crystal  symmetry  case  functional  remark  result
orthorhombic Ca₂Al₂O₅  Fmmm  at 600 K  r2SCAN  -  wavenumber below which vibrational modes carry 50% of the heat current 90 cm-1; wavenumber below which vibrational modes carry 90% of the heat current 570 cm-1
RbLiSe  P4/nmm  -  r²SCAN+rVV10  -  mean on-site force constant Φ_ii of Rb 35 N/m; mean on-site force constant Φ_ii of Li 38 N/m; mean on-site force constant Φ_ii of Se 62 N/m
tetragonal CsCd₄P₃  P4/mmm  at 300 K  r²SCAN+rVV10  -  lattice thermal conductivity κ_L 1.4 W/(m K); lattice thermal conductivity without isotope scattering 1.4 W/(m K); κ_ph with boundary scattering for 100 nm grains 1.1 W/(m K); lattice contribution to the thermal diffusivity 0.92 mm²/s; constant-volume heat capacity 1.54 MJ/(m³ K); heat-capacity-weighted phonon–phonon linewidth in per cent of frequency 4.4
monoclinic Co₂(TeO₃)Cl₂  P2₁/m  -  r²SCAN+U+rVV10  -  lattice vibrational free energy at 50 K 51 meV/atom; lattice vibrational free energy at 100 K 48 meV/atom; lattice vibrational free energy at 200 K 35 meV/atom; lattice vibrational free energy at 298 K 12 meV/atom; lattice vibrational free energy at 600 K -96 meV/atom; lattice vibrational free energy at 1000 K -297 meV/atom
trigonal MgZn₄S₅  P3m1  at 300 K  r2SCAN  -  frequency ω at which the normalized cumulative κ_L of 100 nm grains reaches 50% 73 cm-1; frequency ω at which the normalized cumulative κ_L of 100 nm grains reaches 90% 145 cm-1
NaOH·H2O  Pbca  electrons  r²SCAN+SOC  -  600 K Seebeck coefficient when doped to 1e+18 carriers per cubic centimeter -495 μV/K; 600 K Seebeck coefficient when doped to 1e+19 carriers per cubic centimeter -299 μV/K; 600 K Seebeck coefficient when doped to 1e+20 carriers per cubic centimeter -126 μV/K
La3TeO7  Cmcm  -  r2SCAN  has imaginary modes; may be too low, without LO-TO splitting  max. phonon frequency 599 cm-1
triclinic Cs₂Mg(H₂P₂O₇)₂·2H₂O  P1̄  n-type conduction  HSE06+SOC  -  maximum PF/τ at 300 K 2.9 ×10¹⁰ W/(m K² s); maximum PF/τ at 600 K 8.1 ×10¹⁰ W/(m K² s); maximum PF/τ at 900 K 15 ×10¹⁰ W/(m K² s)
AuV2O6  P-1  -  r²SCAN+U and HSE06  -  maximum polar-mode LO frequency ω_LO 952 cm-1
rhombohedral CdSnF₆  R3̄  p-type carriers  HSE06+SOC  -  900 K Seebeck coefficient when doped to 1e+18 carriers per cubic centimeter 867 μV/K; 900 K Seebeck coefficient when doped to 1e+19 carriers per cubic centimeter 668 μV/K; 900 K Seebeck coefficient when doped to 1e+20 carriers per cubic centimeter 470 μV/K; 900 K Seebeck coefficient when doped to 1e+21 carriers per cubic centimeter 271 μV/K
orthorhombic LaBiO₃  Pnma  p-type carriers  r²SCAN+SOC  -  900 K Seebeck coefficient when doped to 1e+18 carriers per cubic centimeter 676 μV/K; 900 K Seebeck coefficient when doped to 1e+19 carriers per cubic centimeter 478 μV/K; 900 K Seebeck coefficient when doped to 1e+20 carriers per cubic centimeter 283 μV/K; 900 K Seebeck coefficient when doped to 1e+21 carriers per cubic centimeter 113 μV/K
BiZn2ScO6  R3  at 600 K  r2SCAN  -  wavenumber below which vibrational modes carry 50% of the heat current 48 cm-1; wavenumber below which vibrational modes carry 90% of the heat current 201 cm-1
tetragonal CuCd₂GaSe₄  I4̄2m  -  r²SCAN+rVV10  -  specific heat at constant volume at 298 K 0.283 J/(g K)
trigonal MgTa₂O₆  P321  at 300 K  r2SCAN  -  single-grain lattice thermal conductivity κ_l (a axis, 100 nm grain) 3.4 W/(m K); κ_L ∥ b (within one 100 nm grain) 3.4 W/(m K); c-axis lattice thermal conductivity of a single 100 nm grain 5.6 W/(m K)
monoclinic Bi₆TiV₂O₁₆  C2  -  r2SCAN  -  P_s 38.2 μC/cm2; upper bound on the polarization switching barrier 21.1 meV/atom; upper bound on the polar well depth 21.1 meV/atom; upper bound on the theoretical polarization switching field 10.1 MV/cm; energy difference ΔE (non-polar reference minus polar structure) 21.1 meV/atom
orthorhombic Cr₂TiO₅  Cmcm  at 600 K  r²SCAN+U  -  κ_L along a 14 W/(m K); LTC along the b-axis 13 W/(m K); phonon thermal conductivity parallel to c 14 W/(m K)